Calculated properties

Calculations on gaseous Sc(C12H24N3)3 (C12H24N3 has SMILES CC(C)N=C([N-]C(C)C)N1CCCCC1) (from the crystal with space group P-1, 2 formula units per primitive cell, hypothetical packing copied from the Ce analogue) with rev-vdW-DF2 yield a total dipole moment of 0.12 D and a mean distance between bonded scandium and nitrogen atoms of 2.227 Å.
With ωB97X-D3(BJ), we obtain for gaseous Mo(OSiF(OSiH3)2)(OH)Cl4 a permanent dipole moment of 2.56 D.
With ωB97X-D3(BJ), we obtain for gaseous W((CH3)3CN)2(CH3NCH2)(N(CH3)2) a permanent dipole moment of 0.87 D.
Calculations on gaseous SbCl3(OMe2) (name: trichloro(dimethyl ether)antimony) with ωB97M-V without VV10//ωB97X-D3(BJ) yield a total dipole moment of 5.02 D.
With ωB97X-D3(BJ), we obtain for gaseous WO(CH3)2F2 a permanent dipole moment of 2.06 D.
Calculations on gaseous MoH(CH3CH(CH3)O)Cp2 with ωB97X-D3(BJ) yield a permanent dipole moment of 2.68 D.
With ωB97M-V without VV10//ωB97X-D3(BJ), we obtain for gaseous Y(vinyl)3 (name: trivinylyttrium) a total dipole moment of 0.12 D.
With ωB97X-D3(BJ), we obtain for gaseous Al(CH3N(CH3)NH)(CH3)Cl a permanent dipole moment of 3.79 D.
Calculations on gaseous IrH(SiH3)(hfac)(CO)2 (hfac: hexafluoroacetylacetonate) with ωB97X-D3(BJ) yield a permanent dipole moment of 1.55 D.
Calculations on gaseous Os(C9H12)(acac)2 (C9H12 has SMILES C1=CC2CC=CC(C1)C2) (from the crystal with space group P-1, 2 formula units per primitive cell, hypothetical packing copied from the Ru analogue) with rev-vdW-DF2 yield a total dipole moment of 2.32 D, a harmonic wavenumber of the lowest-frequency vibrational mode of 22 cm^-1, a mean distance between bonded osmium and oxygen atoms of 2.087 Å and a mean distance between bonded osmium and carbon atoms of 2.171 Å.
With ωB97X-D3(BJ), we obtain for gaseous Rh(CH3O)2F4 a permanent dipole moment of 3.22 D.
Calculations on gaseous Rh(CH2CHCH2)(NH2)2(CO) with ωB97X-D3(BJ) (remark: a species has a lower, rearranged form) yield a permanent dipole moment of 1.91 D.
With ωB97M-V without VV10//ωB97X-D3(BJ), we obtain for gaseous FeCpMe(CO)2 (name: dicarbonyl(cyclopentadienyl)(methyl)iron) a total dipole moment of 2.53 D.
With ωB97X-D3(BJ), we obtain for gaseous RhH(acac)(PH2)(CO) (acac: acetylacetonate) a permanent dipole moment of 2.45 D.
With ωB97X-D3(BJ), we obtain for gaseous Sc(CH3CH2O)Cp2 a permanent dipole moment of 0.72 D.
With ωB97X-D3(BJ), we obtain for gaseous Ru(cyclo[CHCHCHCHN])F a permanent dipole moment of 3.08 D.
With ωB97X-D3(BJ), we obtain for gaseous MoO2(OOH)F a permanent dipole moment of 2.69 D.
With ωB97X-D3(BJ), we obtain for gaseous RhH(acac)(CH3)(cod) (acac: acetylacetonate, cod: 1,5-cyclooctadiene) (remark: a species has a lower, rearranged form) a permanent dipole moment of 2.27 D.
Calculations on gaseous Ru(C11H19Si)2 (C11H19Si has SMILES CC1(C)C=C[C-]([Si](C)(C)C)C=C1) (from the crystal with space group P21/c, 8 formula units per primitive cell, hypothetical packing copied from the Fe analogue) with rev-vdW-DF2 yield a total dipole moment of 1.24 D and a mean distance between bonded ruthenium and carbon atoms of 2.207 Å.
Calculations on gaseous SbMe2Ph (name: dimethyl(phenyl)antimony) with ωB97M-V without VV10//ωB97X-D3(BJ) yield a total dipole moment of 0.64 D.
Calculations on gaseous SiCl3NH2 with ωB97X-D3(BJ) yield a permanent dipole moment of 2.45 D.
With ωB97X-D3(BJ), we obtain for gaseous IrH(SiH3)2(PF3)3 a permanent dipole moment of 1.87 D.
Calculations on gaseous C4H14B2Cl6N2Si2 (SMILES C[Si](C)(Cl)[NH+]1[B-](Cl)(Cl)[NH+]([Si](C)(C)Cl)[B-]1(Cl)Cl) (from the crystal with space group Pbca, 4 formula units per primitive cell) with rev-vdW-DF2 yield a total dipole moment of 0.00 D, a harmonic wavenumber of the lowest-frequency vibrational mode of 13 cm^-1, a mean distance between bonded boron and chlorine atoms of 1.833 Å, a mean distance between bonded silicon and chlorine atoms of 2.073 Å, a mean distance between bonded boron and nitrogen atoms of 1.603 Å and a mean distance between bonded silicon and carbon atoms of 1.856 Å.
With ωB97X-D3(BJ), we obtain for gaseous NiH(SH)Cl2 (remark: spin-contaminated; a species has a lower, rearranged form) a permanent dipole moment of 1.73 D.
With ωB97X-D3(BJ), we obtain for gaseous RuO((CH3)3CNH)F3 a permanent dipole moment of 5.03 D.
With ωB97X-D3(BJ), we obtain for gaseous Ta(NH2NH)(CH3)3Cl a permanent dipole moment of 6.30 D.
Calculations on gaseous Pt(CO)2(PMe3) (name: dicarbonyl(trimethylphosphine)platinum) with ωB97M-V without VV10//ωB97X-D3(BJ) yield a total dipole moment of 4.89 D.
With ωB97X-D3(BJ), we obtain for gaseous WO2(GeH2Cl)Cl a permanent dipole moment of 1.76 D.
With rev-vdW-DF2, we obtain for gaseous In2(C4H7O3)2(Me)4 (C4H7O3 has SMILES COC(=O)C(C)[O-]) (from the crystal with space group P1, 1 formula unit per primitive cell) a total dipole moment of 1.06 D, a mean distance between bonded indium and oxygen atoms of 2.343 Å and a mean distance between bonded indium and carbon atoms of 2.163 Å.
With scalar-relativistic r2SCAN, we obtain for a pair of neutral Os and Hg atoms in vacuum (lowest state found, positive when the dipole vector (− to +) points toward Hg) an electric dipole moment μ(r = 0.45 Å) of 0.28 D, an electric dipole moment μ(r = 0.5 Å) of -1.43 D, an electric dipole moment μ(r = 0.6 Å) of -1.31 D, an electric dipole moment μ(r = 0.7 Å) of -3.25 D, an electric dipole moment μ(r = 0.8 Å) of -1.39 D and an electric dipole moment μ(r = 0.9 Å) of -1.29 D.
Calculations on gaseous Zr(C15H27N2)(C7H7) (C15H27N2 has SMILES CC(C)(C)c1nc(C(C)(C)C)c(C(C)(C)C)[n-]1, C7H7 has SMILES C1=CC=C[CH-]C=C1) (from the crystal with space group P21/c, 4 formula units per primitive cell) with rev-vdW-DF2 yield a total dipole moment of 2.05 D, a mean distance between bonded zirconium and nitrogen atoms of 2.455 Å and a mean distance between bonded zirconium and carbon atoms of 2.395 Å.
Calculations on gaseous SiH2(CH2CH3)2 with ωB97X-D3(BJ) yield a permanent dipole moment of 0.83 D.